compound	space group	case	functional	remark	result
FeZn₂Al₆	P6̄2m	-	DFT-r2SCAN	-	a-axis lattice constant 7.090 angstrom; length of lattice vector c 3.007 angstrom; theoretical density 4.421 g/cm3; average nearest-neighbour interatomic distance 2.520 angstrom; distance from iron to the closest atom in its first coordination shell 2.424 angstrom; distance from iron to the furthest atom in its first coordination sphere 2.577 angstrom
Al₄ZrTi₂O₁₂	R3̄	uniaxial strain ε = +3% along [112̄0]	PET-OMat-S (machine-learned potential)	-	E_strained − E_unstrained 7.466 meV atom⁻¹; σ_uniaxial (tensile > 0) 7.929 GPa
V₃Zn₂	I4/mmm	uniaxial strain ε = +0.5% along [110]	DFT-r2SCAN	-	a-axis lattice constant 2.531 angstrom; length of lattice vector c 20.87 angstrom; theoretical density 7.046 g/cm3; average nearest-neighbour interatomic distance 2.531 angstrom; distance from vanadium to the closest atom in its first coordination shell 2.531 angstrom; distance from vanadium to the furthest atom in its first coordination sphere 2.768 angstrom
Ga₇Bi₃As₂Sb₂	R3m	-	MS-PBEl	doubtful: it includes the strain energy of another functional's geometry	E_form -0.08 eV per atom
Hf₃TaSe₈	R3̄m	-	rev-vdW-DF2	-	E_form -1.18 eV per atom
Zr₂Ir₂Al₃Ga	Cm	(010)-plane biaxial strain: +3%	DFT-PBEsol	-	density of electronic states g(E) within roughly 0.2 eV on either side of the Fermi level 0.438 states/eV per atom; E_strained − E_unstrained 16.25 meV atom⁻¹; average in-plane stress (σ_xx + σ_yy)/2 (tensile > 0) 4.830 GPa
Co₆NiPd	Pm	Pm site ordering, fraction of unlike pairs = 67%	PBEsol+DMFT	-	computed bandgap 0.00 eV
Pt₂ZrS₃Te₃	P3m1	-	SCAN	-	density of electronic states g(E) within roughly 0.2 eV on either side of the Fermi level 0.360 states/eV per atom